Calculated properties

Rb2LaAcSe4 (P2/m)
functional: r²SCAN+rVV10
mean Bader charge on rubidium atoms: 0.79 e
mean Bader charge on lanthanum atoms: 1.87 e
mean Bader charge on actinium atoms: 2.00 e
mean Bader charge on selenium atoms: -1.36 e

BiNF3 (C2/c)
functional: r2SCAN meta-GGA
mean Bader charge on bismuth atoms: 2.24 e
mean Bader charge on nitrogen atoms: 0.00 e
mean Bader charge on fluorine atoms: -0.75 e

Sr4As2N (I4/mmm)
functional: r²SCAN+rVV10
mean Bader charge on strontium atoms: 1.40 e
mean Bader charge on arsenic atoms: -1.96 e
mean Bader charge on nitrogen atoms: -1.68 e

Pd6SbTe2 (I4mm)
functional: r2SCAN meta-GGA
mean Bader charge on palladium atoms: -0.16 e
mean Bader charge on antimony atoms: 0.61 e
mean Bader charge on tellurium atoms: 0.18 e